According to transition-state theory on optB88-vdW//r2SCAN+rVV10 (no better than guessing on published processes), the initial uptake of GeH4 with no inhibitor on bare Si(100), with buckled dimers (p(2×2)) versus methylated amorphous SiO2 (a model of SiOCH), with 2.8 Si-CH3 and 1.4 OH per nm² (precursor at 10 Pa) (remark: r2SCAN+rVV10 missed its lab check on sticking probabilities; first steps on ideal surfaces, not a film's selectivity; one patch of a glass that a learned potential made; the slab may have a lower form; this approach missed its lab check on selectivity; uptake on bare Si may be too low) has a Δlog₁₀(uptake rate) at 400 °C (bare Si minus SiOCH) of 11.9, a Δlog₁₀(uptake rate) at 500 °C (bare Si minus SiOCH) of 10.3 and a Δlog₁₀(uptake rate) at 600 °C (bare Si minus SiOCH) of 8.5.

According to ωB97M-V/SMD//B3LYP-D4 with no outer waters, the C₃H₈NO₂S monocation in an aqueous medium (singlet, protonated at amine N, carboxyl O and thiol S; ligand, in any protonation state: L-cysteinate) has an IAO partial charge of the most negatively charged donor atom of -0.57 e and an IAO charge on the most positive H of 0.442 e.

At the r2SCAN-D4/SMD//B3LYP-D4 level, the wet-etch step in which HF in water breaks the Si-Ge bond of the SiGe cluster model SiH₂(GeH₃)-GeH₃ (3 further explicit waters, etchant at 1 mol/L, associative path) (remark: this method missed its lab check; in ωB97M-V/SMD it lies below a neighboring minimum, so is no barrier from that side) shows a free energy of activation from the separated reactants to the first transition state at 25 °C (Si–F bond formation with 2 hydrogen transfers) of 67.1 kJ/mol and a relative Gibbs energy of the third transition state (hydrogen transfer, 25 °C, separated reactants = 0) of 83.2 kJ/mol.

According to B2GP-PLYP-D3(BJ)//ωB97X-D3(BJ), the gas-phase dissociative ionization e⁻ + Pd(acac) → Pd⁺ + acac + 2 e⁻ (acac: acetylacetonato) (remark: not checked against measurements) has an E_th (thermochemical, 0 K) of 10.95 eV.

At the PBEsol ΔSCF on r2SCAN+rVV10 geometries level, a C atom (bonded to 3 H and Si; one of 3 alike) of intact adsorbed SiMe3Cl on amorphous Al2O3 with 7.2 F per nm² (coverage 0.90 per nm²) (remark: not checked against measurements; one small patch, and a learned potential made the glass; the surface is metastable, as it has a lower form) shows a C 1s binding energy minus that of C bonded to 3 H and one Si in Si(CH3)3Cl gas of 0.11 eV.

At the rev-vdW-DF2//r2SCAN+rVV10 level, the reaction SiH4(g) → SiH3* + H* (dissociative adsorption; SiH3 goes to the As atom and H to the Si atom) at the two atoms of one dimer (bare Si and bare As) on clean Si(001) 2×1 (2.36 nm² cell) (remark: r2SCAN+rVV10 missed its lab check on barriers) shows an activation barrier from the adsorbed state of 0.40 eV, an apparent activation energy (TS relative to the separated reactants) of 0.29 eV, a reverse barrier of 1.46 eV and an effective energy barrier (largest climb from any state to any later state on the path) of 0.40 eV.

According to DFT-HSE06, F interstitial in 1:2:1 (In:Ga:Zn) amorphous In-Ga-Zn oxide (at a site where it rests at charge -1 as a fluoride ion, with F bonded to Ga at 1.97 Å, Ga at 2.02 Å, Fermi level at the conduction band minimum, against ½F2) (remark: a learned potential made the glass; not checked against measurements; one site in one model) has a ΔE_f (charge -1) of -3.45 eV.

According to PBE0-D3(BJ)/SMD//B3LYP-D4 with no outer waters, [Ru(H₂O)₆]³⁺(aq) + H₂NSO₃⁻(aq) ⇌ [Ru(H₂NSO₃)(H₂O)₅]²⁺(aq) + H₂O (ligand, in any protonation state: sulfamate) (remark: the same calculation in ωB97M-V/SMD missed its lab check; the method's mean absolute error on like measurements is 8.8 log units) has a log10 K_assoc at T = 25 °C of 11.8.